ordered PbSe0.8Te0.2 (C2/m, monoclinic), neutral Se on the Pb site (site 1 of 3), 30-site supercell, all Δμ = 0 relative to the elemental phases; PET-OMat-S (machine-learned potential); E_form: 1.8 eV
black arsenic, neutral monovacancy, 24-site supercell, all Δμ = 0 relative to the elemental phases; DFT (LDA) (remark: doubtful: it includes the strain energy of another functional's geometry); E_form: 1.6 eV
Ti4Co7Ge6 (Im-3m, cubic), neutral Ge on the Co site (4-fold site), 34-site supercell, all Δμ = 0 relative to the elemental phases; DFT (PBEsol); E_form: 1.6 eV
Ti3O (P-31c), neutral Ti vacancy, 48-atom cell, Ti-rich; r²SCAN+rVV10; E_form: 3.1 eV
ordered Mg0.25Zn0.75O (Pm, monoclinic), neutral vacant Zn site (site 3 of 3), 32-site supercell, all Δμ = 0 relative to the elemental phases; MACE-MPA-0 (machine-learned potential); E_form: 4.3 eV
In5GaP4As2 (P1), neutral P interstitial, 24-atom cell, from the pure elements; DFT (PBE) (remark: doubtful: it includes the strain energy of another functional's geometry); E_form: 3.0 eV
Ga4NP3 (P-4m2), neutral P-on-N antisite, 32-atom cell, from the pure elements; DFT (r2SCAN); E_form: -0.8 eV
Cu3Au-type HfIr3, neutral Ir on the Hf site, in the hafnium-rich limit, using a cell of 32 atoms; DFT (PBE) (remark: doubtful); E_form: 4.5 eV
ordered Sn0.2Si0.8 (Cm, monoclinic), neutral vacant Si site (site 5 of 8), in the silicon-rich limit, using a cell of 30 atoms; SevenNet-l3i5 (machine-learned potential); E_form: 2.8 eV
CdZn2O3 (P3m1), neutral Cd vacancy (site 2 of 2), 36-atom cell, from the pure elements; DFT (PBE); E_form: 4.3 eV
CuPt-ordered Ga2AsSb (R3m), neutral As-on-Ga antisite (next to 1 As and 3 Sb), 28-atom cell, from the pure elements; DFT (PBE); E_form: 1.5 eV
ordered Ge0.9Si0.1 (R3m, rhombohedral), neutral Cu interstitial, in the silicon-rich limit, using a cell of 40 atoms; PET-OMAD-S (machine-learned potential); E_form: 1.4 eV
SrPbTi2O6 (Amm2, orthorhombic), neutral native O interstitial, 30-site supercell, all Δμ = 0 relative to the elemental phases; optB86b-vdW (remark: doubtful: it includes the strain energy of another functional's geometry); E_form: 1.4 eV
TaNbC (C2/m, monoclinic), neutral vacant Nb site, (11-20) biaxial strain ε = +1.5%, 24-atom cell, relative to the pure elements; PET-MAD-S 1.6 (machine-learned potential); E_form: 4.7 eV
Sn4S4SeTe3 (Cm, monoclinic), neutral vacant Te site (site 2 of 3), 24-site supercell, all Δμ = 0 relative to the elemental phases; DFT (PBE); E_form: 0.4 eV
hafnium oxide (Pca21, orthorhombic), neutral vacant O site (4-fold site), in the oxygen-rich limit, using a cell of 24 atoms; MACE-MPA-0 (machine-learned potential); E_form: 6.4 eV
ordered Al0.25Ga0.75P (P-43m, cubic), neutral P on the Ga site, 32-site supercell, all Δμ = 0 relative to the elemental phases; DFT (PBEsol); E_form: 2.7 eV
InGaAl2N4 (Cm, monoclinic), neutral vacant Ga site (site 1 of 2), 32-site supercell, all Δμ = 0 relative to the elemental phases; SevenNet-0 (machine-learned potential); E_form: 6.8 eV
ordered In0.125Ga0.875Se (P3m1, trigonal), neutral H interstitial, 48-site supercell, all Δμ = 0 relative to the elemental phases; MACE-MPA-0+D3(BJ) (machine-learned potential); E_form: 0.8 eV
NbMoSSe3 (P3m1, trigonal), neutral vacant Se site (site 1 of 3), 24-site supercell, all Δμ = 0 relative to the elemental phases; PBE+D3(BJ); E_form: 2.5 eV
Cs3ScV2O8 (P-3m1), neutral Cs vacancy (12-fold site), 28-atom cell, from the pure elements; vdW-DF-cx (remark: doubtful: it includes the strain energy of another functional's geometry); E_form: 5.2 eV
pyrite palladium diselenide, neutral vacant Pd site, in the palladium-rich limit, using a cell of 24 atoms; vdW-DF-C09 (remark: doubtful: it includes the strain energy of another functional's geometry); E_form: 0.6 eV
In2Ga4P3Sb3 (Pmm2), neutral O interstitial, 24-atom cell, from the pure elements; DFT (PBEsol); E_form: -1.8 eV
CuPt-ordered In0.5Ga0.5As, neutral Ga on the As site (next to 1 Ga and 3 In), 28-site supercell, all Δμ = 0 relative to the elemental phases; DFT (PBE) (remark: doubtful: it includes the strain energy of another functional's geometry); E_form: 1.8 eV